monoclinic Al3Ba2Cu6Sr (C2/m) by MACE-MPA-0 (machine-learned potential) → mean atomic volume 22.9 A^3/atom
CdHg4S2Se3 (Imm2) by PET-MAD-S 1.6 (machine-learned potential) → mean atomic volume 28.1 A^3/atom
monoclinic S3SeV2 (Pm), lattice fixed to that of Mo2S3Se by r2SCAN+rVV10 → largest local magnetic moment (spin contribution) 1.010 μB
CGaTa2 MAX phase, (0001) in-plane biaxial strain of +2.4% by AM05 → average DOS within approximately ±0.2 eV of the Fermi level 0.406 states/eV per atom, elastic strain energy 15.09 meV/atom, half-trace of the in-plane stress tensor (compression negative) 7.134 GPa